{"compound": "diamond-cubic germanium(3 1 1) surface", "system": "H-terminated 8.7 Å slab", "method": "DFT (r2SCAN)", "remark": "doubtful: it includes the strain energy of another functional's geometry", "excess energy per unit surface area vs. the bulk and free H2 molecules [J/m2]": 0.523}
{"compound": "zinc blende Si0.5Ge0.5(1 1 0) surface", "system": "H-terminated 9.8 Å slab", "method": "PW91", "remark": "doubtful: it includes the strain energy of another functional's geometry", "excess energy per unit surface area vs. the bulk and free H2 molecules [J/m2]": 0.185}
{"compound": "SnGe", "space_group": "F-43m", "system": "(110) surface, 10.8 Å film, hydrogen-capped", "method": "PBE+D3", "remark": "doubtful: it includes the strain energy of another functional's geometry", "excess energy per unit surface area vs. the bulk and free H2 molecules [J/m2]": 0.504}
{"compound": "Si3GeSn2", "space_group": "Cm", "system": "(010) surface, 8.2 Å film, hydrogen-capped", "method": "PET-OMAD-S (machine-learned potential)", "excess energy per unit surface area vs. the bulk and free H2 molecules [J/m2]": 0.197}
{"compound": "diamond cubic elemental silicon(1 1 0) surface", "system": "H-terminated 13.6 Å slab", "method": "DFT-LDA", "excess energy per unit surface area vs. the bulk and free H2 molecules [J/m2]": -0.009}
{"compound": "wurtzite carborundum(11-20) surface", "system": "H-terminated 12.3 Å slab", "method": "DFT-LDA", "remark": "doubtful: it includes the strain energy of another functional's geometry", "excess energy per unit surface area vs. the bulk and free H2 molecules [J/m2]": -0.148}
{"compound": "orthorhombic Ge3Si2Sn(1 0 0) surface", "space_group": "Pmn21", "system": "H-terminated 8.1 Å slab", "method": "PET-OMAD-S (machine-learned potential)", "excess energy per unit surface area vs. the bulk and free H2 molecules [J/m2]": 0.246}
{"compound": "trigonal ordered Ge0.75Sn0.25(10-10) surface", "space_group": "P-3m1", "system": "H-terminated 10.8 Å slab", "method": "DFT (PBE)", "remark": "doubtful: it includes the strain energy of another functional's geometry", "excess energy per unit surface area vs. the bulk and free H2 molecules [J/m2]": 0.326}
{"compound": "SnSiGe2", "space_group": "R3m", "system": "(11-20) surface, 4.2 Å film, hydrogen-capped", "method": "PET-MAD-S 1.6 (machine-learned potential)", "excess energy per unit surface area vs. the bulk and free H2 molecules [J/m2]": 0.346}
{"compound": "4H diamond (C)", "space_group": "P63/mmc", "system": "(0001) surface, 16.5 Å film, hydrogen-capped", "method": "DFT (PBEsol)", "excess energy per unit surface area vs. the bulk and free H2 molecules [J/m2]": -0.994}
{"compound": "alpha-elemental tin(0 0 1) surface", "space_group": "Fd-3m", "system": "H-terminated 6.6 Å slab", "method": "revPBE", "excess energy per unit surface area vs. the bulk and free H2 molecules [J/m2]": 0.550}
{"compound": "monoclinic ordered Ge0.25Si0.75(1 0 0) surface", "space_group": "C2/m", "system": "H-terminated 19.0 Å slab", "method": "DFT (PBE)", "remark": "doubtful: it includes the strain energy of another functional's geometry", "excess energy per unit surface area vs. the bulk and free H2 molecules [J/m2]": 0.216}
{"compound": "orthorhombic Ge2Sn(0 1 0) surface", "space_group": "Imm2", "system": "H-terminated 6.4 Å slab", "method": "DFT (PBE)", "excess energy per unit surface area vs. the bulk and free H2 molecules [J/m2]": 0.427}